Computed values

Crystal; Symmetry; experiment; Theory; Result
AgMnO2; C2/m; -; r2SCAN+U; "elastic constant C44 15.8 GPa; elastic constant C55 8.2 GPa; elastic constant C66 45.7 GPa; elastic constant C15 3.0 GPa; elastic constant C25 2.8 GPa; elastic constant C35 9.3 GPa"
Y2MgAu4Al3; P-4m2; -; r2SCAN; "bare conduction-electron plasma energy E_p 4.85 eV; minimum unscreened ħω_p over polarizations 3.94 eV; first (lowest) plasmon energy 11.32 eV; localized surface plasmon resonance quality factor −ε_1/ε_2 at 633 nm 0.79; α_s (opaque sample) 35 %; luminous transmittance T_lum for a 10 nm thin film 37 %"
hexagonal TaBaS3; P63/mmc; -; r2SCAN; "mean Bader effective charge Q_B of Ba 1.57 e; mean Bader effective charge Q_B of Ta 1.93 e; mean Bader effective charge Q_B of S -1.17 e"
orthorhombic Pb3Se2S; Immm; -; HSE06; "calculated minimum direct energy gap 0.73 eV; calculated energy gap including spin-orbit interaction 0.19 eV; calculated smallest direct gap including spin–orbit coupling (SOC) 0.19 eV"
Li2CeBr6; P-31m; -; r2SCAN + SOC; "valence-band spin splitting 0.00 meV; valence-band spin-splitting strength α_v 0.00 eV Å; conduction-electron spin splitting 0.00 meV; conduction band spin splitting parameter α_c 0.00 eV Å"
orthorhombic RuCs3O3; Cmcm; -; r2SCAN+rVV10 shifted to the HSE06 gap; "long-wavelength refractive index 1.94; high-frequency dielectric constant 3.78; index of refraction at 589 nm 2.04; Δn(λ → ∞) 0.048; birefringence Δn at 589 nm 0.082; direct optical absorption onset E_onset at 1 μm⁻¹ 2.42 eV"
YHfAg6; Pmm2; -; r2SCAN; "Im ε_inter at ħω = 0.5 eV 79; Im ε_inter at ħω = 0.75 eV 47; Im ε_inter at ħω = 1 eV 29; Im ε_inter at ħω = 1.25 eV 19; Im ε_inter at ħω = 1.5 eV 15; Im ε_inter at ħω = 2 eV 15"
tetragonal Pb2Mg2Ba; P4/nmm; density 6.5 g/cm³ (CaBe2Ge2 type, measured density); r2SCAN; "shear modulus 20.0 GPa; E 50.7 GPa; Poisson's ratio 0.27; density 6.52 g/cm³; bulk modulus of elasticity 36.4 GPa; Ranganathan–Ostoja-Starzewski anisotropy index 0.05"
orthorhombic Au3CuF9; C2221; -; r2SCAN; cell volume per atom 15 Å³/atom
monoclinic MnGe2Br6; C2/m; -; HSE06; max abs(m) in Mn atomic spheres 4.56 μ_B
tetragonal Au4Fe3; I4/mmm; -; r2SCAN; "magnetisation μ_0M 0.99 T; spin polarization at E_F -56 %"
orthorhombic Al3EuCeO7; Cmm2; -; r2SCAN+U; calculated E_g 0.2 eV